RPA@PBEsol//r2SCAN+rVV10 predicts that HfCl4 adsorbed on non-crystalline SiO2 after drying, with strained, exposed Si atoms and 1.4 free OH per square nanometre (coverage 0.69 per nm², intact) (remark: not checked against measurements; one small patch, and a learned potential made the glass; the surface is metastable, as it has a lower form; at best metastable, as a reacted form is lower in r2SCAN+rVV10) has an adsorption energy (negative if bound) of -1.02 eV.